Simulation summary

Q: What does RPBE//rev-vdW-DF2 give for CHCHCH on Ir(100) (remark: the same calculation in rev-vdW-DF2 missed its lab check)?
A: The formation energy (against CH4(g) and H2(g)) is 2.75 eV.

Task: estimate the HSE06 result for H_i in a-In-Hf-Zn-O (In:Hf:Zn = 3:1:2) (O of the OH group coordinated to 1 In + 2 Zn, avg. of 3 sites, ε_F at CBM, vs. 1/2 H2) (remark: a learned potential made the glass; not checked against measurements).
Answer: formation energy (charge +1) -0.45 eV

Task: estimate the rev-vdW-DF2 result for Zr(N(CH3)2)3Cp adsorbed on Si-terminated ZrSi2(021) (axes c < a < b) (remark: this method missed its lab check).
Answer: formation energy (against Zr(N(CH3)2)3Cp(g)) -1.37 eV and formation energy (against Zr(s), CH4(g), NH3(g) and H2(g)) 7.77 eV

Q: What does optB88-vdW//rev-vdW-DF2 give for adsorbed atomic H on Al-terminated Al3Ta(110) precovered with 6.5 × 10¹⁴ I atoms/cm² (slab cell with a surface area of 1.4 nm²) (remark: the same calculation in rev-vdW-DF2 missed its lab check on clean surfaces; the surface itself rearranges; the layer rearranges into a lower form than its reference)?
A: The formation energy (against H2(g)) is -0.12 eV and the change in adsorption energy from the clean surface (positive if weaker) is -0.17 eV.

Q: What does rev-vdW-DF2 give for SiH3SiHSiH3 adsorbed on Si-terminated CoSi2(111) precovered with 2.7 Me-amd per nm² (1.49 nm² cell, Me-amd: N,N'-dimethylacetamidinate) (remark: this method missed its lab check on clean surfaces; the layer has a lower arrangement that the search missed)?
A: The formation energy (against SiH4(g) and H2(g)) is -0.43 eV.

Task: estimate the optB88-vdW//rev-vdW-DF2 result for Ta(CH3O)4(NH2)* on the N-terminated ε-TaN(10-11) surface (remark: the same calculation in rev-vdW-DF2 missed its lab check; a bond is so stretched that an adsorbate may be little more than its pieces; some starts fell apart, so it may be short-lived).
Answer: formation energy (against Ta(s), CH4(g), H2O(g), NH3(g) and H2(g)) -4.02 eV

Q: What does HISS give for interstitial Si near the interface of HfO2/SiO2 on Si(001) (2.5 Å into the amorphous HfO2 from interface 2, the first interface of SiO2 with HfO2, bonded to 1 Hf + 3 O at charge +2, bonded to 1 Hf + 3 O at charge 0, Fermi level at the VBM of Si, against Si) (remark: one site in one model; not converged with the cell's size; not checked against measurements)?
A: The formation energy (charge 0) is 2.16 eV.

Task: estimate the rev-vdW-DF2 result for OH adsorbed on a (111) rhodium surface already carrying 1.3 acetylacetonate groups per square nanometer (1.57 nm² cell, acac: acetylacetonate) (remark: this method missed its lab check on clean surfaces).
Answer: formation energy (against H2O(g) and H2(g)) -0.15 eV